Simulation summary

monoclinic HfO2 (P21/c, #14), defect pair of a missing Hf atom and Si substituting for Hf (v_Hf–Si_Hf), charge -3, spin 1/2, about C1 symmetry, nucleus: Hf with 7 O at 2.04 to 2.27 Å, 4.28 Å from the atom with the most spin; DD-PBE0 on HSE06 geometries (remark: the isotropic part lacks core polarization); isotropic hyperfine coupling constant of ¹⁷⁷Hf: 1.80 MHz; ¹⁷⁷Hf anisotropic hyperfine parameter b (A∥ = a + 2b): 0.45 MHz